Calculated properties

Cu2O(100) model of the Cu native oxide, with 5.6 bridging OH sites per nm², reaction O-H* + HfCp(NMe2)3 → O-Hf(C5H5)(NMe2)2* + HNMe2 (HfCp(NMe2)3 = (cyclopentadienyl)tris(dimethylamido)hafnium), 1.43 nm² of surface per supercell / optB88-vdW//r²SCAN+rVV10 (remark: r2SCAN+rVV10 missed its lab check on barriers) / ΔE‡ (from the adsorbed state): 0.27 eV / transition-state energy referenced to the reactants at infinite separation: -0.99 eV
Si(110) surface with H termination, reaction SiH4(g) + H* → SiH3* + H2(g) (exchange with a surface group; the molecule's Si atom gives one of its own H atoms to the leaving group, and takes the surface's) at a surface Si atom, slab model with a 1.25 nm² lateral cell / rev-vdW-DF2//r²SCAN+rVV10 (remark: not checked against measurements) / transition-state energy relative to the adsorbed state: 2.23 eV / apparent barrier referenced to separated reactants: 2.08 eV / reverse activation energy from the adsorbed products: 2.21 eV / ΔE‡_overall, largest rise from any state to a subsequent one, desorption step included: 2.23 eV
hydrogen-passivated (2×1) reconstruction of the silicon (001) surface, outside the reaction site, reaction PH2* + H* → PH* + H2(g) (elimination from an adsorbed fragment; the group's H leaves with the other site's H, and its P atom bonds to that site) at neighbouring atoms of two dimers in one row (Ge-PH2 and Ge-H), slab model with a 2.36 nm² lateral cell / rev-vdW-DF2//r²SCAN+rVV10 (remark: not checked against measurements; a spin crossing wasn't calculated) / activation energy Ea: 1.99 eV / reverse activation energy from the adsorbed products: 0.88 eV
amorphous Si3N4 with 4.3 NH2 and 4.3 NH per nm², reaction aniline → NHPh* + H* (by N-H scission, opening one of the surface's Si-N bonds), 1.16 nm² cell / r²SCAN+rVV10 (remark: this method missed its lab check on barriers; its edge-sharing tetrahedra may be unusually reactive; one patch of a glass that a learned potential made; the adsorbed and transition states count from slightly different forms of the surface; the slab has a lower form) / ΔE‡ (from the adsorbed state): 1.58 eV